First-principles data

| Formula | Symmetry | Case | Theory | Remark | Result |
|---|---|---|---|---|---|
| Mo₂Ni₃Pt₃ | R3̄m, No. 166 | 2 + 2 superlattice | SCAN+rVV10 | doubtful: it includes the strain energy of another functional's geometry | formation energy -0.03 eV/atom |
| VNiGe | P6̄m2, No. 187 | - | DFT-r2SCAN | - | reflectance at 589 nm 47.36 %; index of refraction at 589 nm 3.550; index of refraction at 193 nm 1.871; extinction coefficient k at 193 nm 2.161 |